Computed values

Task: estimate the PBEsol ΔSCF on r2SCAN+rVV10 geometries result for a surface Pt atom (bonded to H and 9 Pt; level with the adsorbate-free surface's top heavy atom; one of 6 alike) beside reacted GeH4 (split into GeH (on Pt) and 3 × H (on Pt)) on bare Pt(111) (coverage 0.94 per nm²) (remark: its lab check passed, but had no case like this; other products may be lower).
Answer: core-level Pt 4f7/2 binding energy (from the Fermi level, calibrated to one measured line) 70.88 eV and core-level Pt 4f7/2 binding-energy shift (relative to the substrate's own line) -0.19 eV